Compound	Symmetry	System	Theory	Remark	Result	measured
RuRh7	Fm-3m	on the lattice of RuPt7	DFT (PBEsol)	doubtful	mean density of states in a window of roughly ±0.2 eV centred on E_F 1.490 states/eV per atom	-
Y2Ru2Zn	Immm	+1.2% shear strain between [010] and [100]	DFT (r2SCAN)	-	mean density of states in a window of roughly ±0.2 eV centred on E_F 0.811 states/eV per atom; elastic strain energy 0.379 meV/atom; shear stress σ_s 0.518 GPa	-
hexagonal Zn3Ag3Al2	P-62m	-	DFT (PBEsol)	-	mean density of states in a window of roughly ±0.2 eV centred on E_F 0.351 states/eV per atom	-
tetragonal TaMoN	P4/nmm	-	r²SCAN-L	-	mean density of states in a window of roughly ±0.2 eV centred on E_F 0.273 states/eV per atom	-
tetragonal Rh	I4/mmm	-	rev-vdW-DF2	-	mean density of states in a window of roughly ±0.2 eV centred on E_F 1.540 states/eV per atom; ⟨v_F⟩ 5.150 10⁵ m/s	-
orthorhombic Ta3Au	Cmmm	-	revTPSS	-	mean density of states in a window of roughly ±0.2 eV centred on E_F 0.766 states/eV per atom; ⟨v_F⟩ 4.031 10⁵ m/s	-
tetragonal MnGaGe	P4/nmm	-	MS-PBEl	-	mean density of states in a window of roughly ±0.2 eV centred on E_F 0.417 states/eV per atom; spin polarization near the Fermi level 46.85 %; maximum atom-resolved spin moment 2.511 μB	ordered moment = 1.66 μB (Cu2Sb type, for Mn, M(I) site)
tetragonal Ta2Se	P4/nmm	-	DFT (LDA)	-	mean density of states in a window of roughly ±0.2 eV centred on E_F 0.619 states/eV per atom	-
rhombohedral CaNiCu2	R3m	-	vdW-DF-cx	-	mean density of states in a window of roughly ±0.2 eV centred on E_F 0.439 states/eV per atom; ⟨v_F⟩ 5.648 10⁵ m/s	-
orthorhombic HfV2WN4	Pmm2	in the HfNb2WN4 lattice	MS-B86bl	-	mean density of states in a window of roughly ±0.2 eV centred on E_F 0.347 states/eV per atom	-
trigonal ordered Hf0.5Zr1.5SnN	P3m1	-	optB88-vdW	-	mean density of states in a window of roughly ±0.2 eV centred on E_F 0.435 states/eV per atom	-
tetragonal ordered Hf2Ge0.5Si0.5	I422	-	HSE12	-	mean density of states in a window of roughly ±0.2 eV centred on E_F 0.322 states/eV per atom	-
cubic TiRuIrIn	F-43m	-	r²SCAN+rVV10	-	mean density of states in a window of roughly ±0.2 eV centred on E_F 0.133 states/eV per atom	-
orthorhombic La2PtCu	Amm2	-	WC	-	mean density of states in a window of roughly ±0.2 eV centred on E_F 0.961 states/eV per atom; ⟨v_F⟩ 3.680 10⁵ m/s	-
tetragonal Sc3Ag2Zn	P4/mmm	-	DFT (PBEsol)	-	mean density of states in a window of roughly ±0.2 eV centred on E_F 0.856 states/eV per atom; arithmetic mean of the Voigt and Reuss shear moduli 38.44 GPa; Young's modulus (Voigt–Reuss–Hill average) 100.8 GPa; c11 119.2 GPa; c12 72.64 GPa; c13 75.28 GPa	-
BaMgPt2Zn	I-4m2	-	DFT (LDA)	-	mean density of states in a window of roughly ±0.2 eV centred on E_F 0.349 states/eV per atom	-
Ti4TaRu3Al2	P4mm	-	DFT (PBEsol)	-	mean density of states in a window of roughly ±0.2 eV centred on E_F 0.920 states/eV per atom; arithmetic mean of the Voigt and Reuss shear moduli 66.44 GPa; Young's modulus (Voigt–Reuss–Hill average) 176.2 GPa; c11 314.9 GPa; c12 105.2 GPa; c13 144.0 GPa	-
CaPtCu2	R3m	-	HISS	-	mean density of states in a window of roughly ±0.2 eV centred on E_F 0.273 states/eV per atom; ⟨v_F⟩ 8.618 10⁵ m/s	-
cubic Ba2Sb	Fm-3m	in the Ba2As lattice	r²SCAN+D3(BJ)	-	mean density of states in a window of roughly ±0.2 eV centred on E_F 0.641 states/eV per atom; ⟨v_F⟩ 3.821 10⁵ m/s; Drude plasma energy ħω_p averaged over directions 2.623 eV; ⟨ρλ⟩ (orientational average) 31.03 10⁻¹⁶ Ω m²	-
tetragonal ScMg2Sb	P4/mmm	-	DFT (PBEsol)	-	mean density of states in a window of roughly ±0.2 eV centred on E_F 0.627 states/eV per atom; ⟨v_F⟩ 4.989 10⁵ m/s; Drude plasma energy ħω_p averaged over directions 5.366 eV; unscreened plasma energy in the basal plane 5.516 eV; c-axis unscreened plasma energy 5.054 eV; ⟨ρλ⟩ (orientational average) 10.99 10⁻¹⁶ Ω m²	-
rhombohedral AlGeSi6	R3	in the SnGeSi6 lattice	optB88-vdW	-	mean density of states in a window of roughly ±0.2 eV centred on E_F 0.263 states/eV per atom	-
CaYZn2Ga4	Amm2	on the lattice of CaYAu2Ga4	DFT (PBEsol)	-	mean density of states in a window of roughly ±0.2 eV centred on E_F 0.351 states/eV per atom	-
tetragonal LaZnSi	P4/nmm	in the LaZnAl lattice	WC	-	mean density of states in a window of roughly ±0.2 eV centred on E_F 0.875 states/eV per atom	-
Ta2Ti2CN3	Pm	on the lattice of Ta2W2CN3	DFT (LDA)	-	mean density of states in a window of roughly ±0.2 eV centred on E_F 0.728 states/eV per atom; maximum atom-resolved spin moment 0.000 μB	-